Calculated properties

r2SCAN+rVV10 run on Cu2GeS3 (Imm2), Si substituting for Cu, 10% Si finished: density of states within about 0.4 eV of the Fermi level = 0.153 states/eV per atom
MS1 run on tetragonal Ti2NbIn(110) (P4/mmm), 9.4 Å thick film finished: work function = 4.4 eV
PBEsol run on cubic BaZn(110) (Pm-3m), 11.3 Å thick film finished: work function = 2.5 eV
BEEF-vdW run on Nb2Sn2S7Se (P3m1), Bi substituting for Nb (next to 3 S and 3 Se), 1 in 6 finished: density of states within about 0.4 eV of the Fermi level = 0.363 states/eV per atom
r2SCAN+D3(BJ)-ATM run on trigonal CaSnTeO6 (P312) (remark: doubtful: it includes the strain energy of another functional's geometry) finished: energy of formation = -2.0 eV per atom
PBEsol run on monoclinic ScIn3S6 (P21/m) finished: lowest optical phonon at the zone centre (negative if imaginary) = 27.60 cm⁻¹
r2SCAN run on tetragonal BaCrO4(100) (I41/amd), 3.9 Å thick film finished: electron affinity = 4.0 eV
PBEsol+D3(BJ) run on orthorhombic Sr3GeO (Imma), neutral native Ge interstitial, 30 atoms per supercell finished: computed gap between filled and empty levels = 0.000 eV
PBEsol run on trigonal Au4In3Sn3 (P3m1), Ag-for-Au substitution (site 1 of 4), site fraction 1/12 finished: density of states within about 0.4 eV of the Fermi level = 0.362 states/eV per atom
WC run on tetragonal Ba2Au4AgSi3 (P-4m2), neutral antisite Ag on the Au sublattice (site 2 of 3), 30 atoms per supercell finished: density of states within about 0.4 eV of the Fermi level = 0.409 states/eV per atom
PBEsol run on hexagonal Nb3S4 (P63/m), Zr-for-Nb substitution, site fraction 1/12 finished: density of states within about 0.4 eV of the Fermi level = 0.385 states/eV per atom
HSE06 run on Zr4PtGa (I422) finished: density of states within about 0.4 eV of the Fermi level = 0.826 states/eV per atom